Calculated properties

TASK gives C at an interstitial site near the interface between (11-20)-oriented 4H-SiC and its SiO2 overlayer (2.2 Å from interface 1 in the amorphous SiO2 layer, with 1 O and 1 Si nearest neighbors at charge +2 versus 1 O and 2 Si at charge -2) (remark: one site in one model; one charge is only metastable; includes a wider rearrangement of the stack; not converged with the cell's size; the same calculation in HSE06 missed its lab check) a defect level (-1/-2) above EV of 4H-SiC of 3.88 eV.